Calculated properties

## beta-trisilicon tetranitride, Hg replacing Si, charge -3, spin 1/2, about Cs symmetry, nucleus: N with 3 Si at 1.74 to 1.76 Å, 3.15 Å from the atom with the most spin
DD-PBE0 on HSE06 geometries results
remark: this charge is never the stable one
a_iso(¹⁴N): 6.33 MHz
¹⁴N dipolar HFCC A_dip (A∥ = A_iso + 2A_dip): 2.07 MHz
¹⁴N nuclear quadrupole coupling constant: -2.51 MHz
spin density integrated over the atom's Voronoi cell: 0.052 electrons

## B on an interstitial site at the (211) twin boundary in C11b-structured MoSi2, one solute atom per 0.85 nm²
r2SCAN results
remark: not checked against measurements
E_seg at the most stable site, relative to a bulk MoSi2 interstitial site (negative = bound): -1.21 eV

## amorphous HfO2 with 6.7 OH/nm², band of the antisymmetric Hf-O stretch of OH bonded to two Hf (the higher in wavenumber of 2 such; one mode per cell) at the reacting site after the step O-HfCl3* + H2O → O-HfCl2(OH)* + HCl (earlier: HfCl4 binds at O-H and loses Cl as HCl), 1.2 nm² cell
PBEsol results
remark: not checked against measurements; one small patch, and a learned potential made the glass; the product may have lower forms; less sure, as it couples to atoms that were held; rough, from few k-points
total in-plane IR intensity per cell (both components added): 590 km/mol

## amorphous-phase Al2O3 with a clean, unfunctionalized surface, etch step *OH + *OH → *O + H2O(g) (H2O forming from OH and a neighbouring OH; once the site has reacted with 2 HF), at a site with one O that starts bonded to H at 0.97, Al at 1.86 and Al at 1.87 Å, whose 0.97 Å bond breaks, 1.11 nm² cell
RPBE//r2SCAN+rVV10 results
remark: not checked against measurements; a higher saddle may lie on the way; includes a rearrangement after desorption; one patch of a glass that a learned potential made; the initial surface may have a lower form
effective activation energy E_a,eff (largest rise from any state to any subsequent state, desorption included): 1.71 eV

## HfSiO4 [I41/amd], Al on Si's site next to interstitial H, in its lowest form at each charge
HSE06 results
remark: not checked against measurements
(0/+) donor level above the valence band: 0.27 eV
pressure derivative of the (+1/0) level position above the valence-band maximum: -3 meV/GPa
∂(E_CBM − ε(+1/0))/∂P: 28 meV/GPa

## amorphous gallium-zinc oxide (2:1 Ga:Zn), H atom (neighbours Ga at 1.60 Å (which has 3 O); nearest O at 2.69 and 2.76 Å) at an O vacancy holding one H (charge 0; as H on metal; the missing O was bonded to 2 Ga and 1 Zn; nearest metals Ga at 1.8 Å, Ga at 2.0 Å, Zn at 2.4 Å, Ga at 3.6 Å and Ga at 3.6 Å)
HSE06 on r2SCAN geometries results
remark: a learned potential made the glass; it may ionize in a larger cell; this form is never the stable one in HSE06
integrated s spin density within the atom's PAW sphere: 0.004 electrons

## Ir [Fm-3m], randomly placed Nb atoms on Ir sites, 2.9 per 100 lattice sites
r2SCAN on PBEsol geometries results
Fermi-level DOS per atom: 0.83 states/(eV atom)

## hydroxylated α-cristobalite SiO2(101) (single silanols, 4.9 OH/nm²), band of the C-C stretch of CH bonded to two C and Ru (mixed with the bend of CH bonded to two C and Ru; the higher in wavenumber of 2 such; 2 modes per cell) at the reacting site before the step O-Ru(C5H5)* + H2O → O-Ru(OH)* + CpH (earlier: RuCp2 binds at O-H and loses Cp as CpH), 1.6 nm² cell
rev-vdW-DF2 results
mean bond distance of the stretching bonds: 1.442 angstrom

## isolated Nb adatom at a close-packed step edge of Au(100)
r2SCAN+rVV10 results
remark: this method missed its lab check on barriers; a lower site may have been missed; the adatom is metastable, as it's lower once it enters or rearranges the surface
step-edge diffusion barrier (hopping along the step's foot): 0.480 eV

## amorphous InGaZnO4 with 6.9 OH groups/nm², Cl atom (in Cl2HOTi; bonded to Ti; one of 2 alike) of the adsorbed product of the step O-TiCl3* + H2O → O-TiCl2(OH)* + HCl (earlier: TiCl4 binds at O-H and loses Cl as HCl), coverage 0.86 per nm²
HSE06 ΔSCF on r2SCAN+rVV10 geometries results
remark: its lab check passed, but had no case like this; one small patch, and a learned potential made the glass; the surface is metastable, as it has a lower form; the product may have lower forms
Cl 2p3/2 binding energy (referenced to the vacuum level of the adsorbate-free surface, calibrated to one measured line): 203.55 eV

## an N vacancy with added F near the interface of HfO2 on GaN(0001), 1.5 Å into the GaN from interface 1, the Ga face, (0001), of GaN against HfO2
HSE06 results
remark: one site in one model; its depth differs with its charge
total spin magnetization in charge state 0: 0.00 μ_B
shortest interatomic distance from the F atom to a bonded neighbour, Ga, charge state 0: 1.966 angstrom
net atomic charge on the F atom from IAO population analysis, charge state 0: -0.43 e

## an O vacancy with added 2 F near the interface of amorphous HfO2 on amorphous InGaZnO4, 5.7 Å into the amorphous HfO2 from interface 1
HSE06 results
remark: one site in one model
total spin magnetization in charge state +2: 0.00 μ_B

## amorphous InGaZnO_x (In/Ga/Zn molar ratio 1/4/1), O atom (bonded to 3 Ga and 1 Zn; 3.71 Å from the defect) at an O vacancy holding one H (charge -1; as H on metal; the missing O was bonded to 1 In, 1 Ga and 2 Zn; nearest metals Zn at 1.9 Å, Zn at 2.0 Å, Ga at 2.2 Å, In at 2.2 Å and Ga at 3.4 Å)
r2SCAN results
remark: such values missed their lab check; a learned potential made the glass; metals trap two of the electrons, and in HSE06 such forms are almost never as stable as charge +1; includes a lasting rearrangement of the glass
¹⁷O NMR quadrupolar coupling parameter C_Q: 4.37 MHz
electric field gradient asymmetry parameter: 0.30

## isolated Ga adatom on clean Ta-terminated θ-TaN(0001)
r2SCAN+rVV10 results
remark: this method missed its lab check on metal adatoms; the program warned about an electronic state; the slab's magnetism may be an artefact
E_b of the adatom relative to the free atom (negative = bound): -3.850 eV

## bare Ru(10-10) following chlorine adsorption, 13.1 × 10¹⁴ cm⁻² Cl added, 0.92 nm² cell
r2SCAN+rVV10 results
remark: a rebuilt layer, which a real surface needn't reach; r2SCAN+rVV10's magnetism here may be an artefact
mean QTAIM (Bader) atomic charge of added Cl bonded to 3 Ru: -0.41 e
average Cl–Ru distance for added Cl with 3 bonded Ru neighbours: 2.451 angstrom

## amorphous In-Ga oxide (In:Ga = 2:1), O atom (bonded to 4 In; 3.44 Å from the defect) at an O vacancy holding one H (charge +1; as H on metal; the missing O was bonded to 1 In and 2 Ga; nearest metals Ga at 1.9 Å, Ga at 2.5 Å, In at 2.6 Å, In at 2.9 Å and Ga at 3.6 Å)
LAK on r2SCAN geometries results
remark: such values missed their lab check; a learned potential made the glass
¹⁷O NMR quadrupolar coupling parameter C_Q: 2.96 MHz